{"compound": "triclinic WNi5Ir4", "space_group": "P-1, no. 2", "method": "DFT (r2SCAN)", "volume [Å³/atom]": 12.6}
{"compound": "orthorhombic MoIrP", "space_group": "Pnma, no. 62", "method": "DFT (r2SCAN)", "interband ε2 (0.5 eV)": 12, "interband ε2 (0.75 eV)": 16, "interband ε2 (1 eV)": 24, "interband ε2 (1.25 eV)": 29, "interband ε2 (1.5 eV)": 36, "interband ε2 (2 eV)": 29}